DFT results

crystal, case, method, remark, energy relative to the bulk rutile (P42/mnm) phase [meV per cation], energy of the crystal that it was cut from relative to the bulk rutile (P42/mnm) phase [meV per cation]
a free-standing (010) film of 5 cation layers cut from brookite (Pbca) TiO2, "indexed on a 9.2 × 5.4 × 5.1 Å cell, bare", LDA on r²SCAN+rVV10 geometries, not checked against measurements; these methods wrongly put other TiO2 phases below rutile, 317.5, -31.7